First-principles data

a-SiO2 (4.1 OH/nm²), reaction O-H* + Ru(tmm)(CO)3 → O-Ru(CO)3(tmm·H)* (Ru(tmm)(CO)3 = tricarbonyl(trimethylenemethane)ruthenium) at a full inhibitor layer of (dimethylamino)trimethylsilane (bound by SiMe3(NMe2) + H* → SiC3H9* + C2H7N; 2.8 per nm²), 1.45 nm² of surface per supercell / r2SCAN+rVV10 (remark: not checked against measurements; an unconfirmed saddle; one patch of a glass that a learned potential made; the slab has a lower form) / ΔETS (vs. separated reactants) 2.37 eV / activation barrier relative to the adsorbed state 2.90 eV / shift of the transition-state energy by the inhibitor, inhibited less uninhibited surface, each at its best site 2.20 eV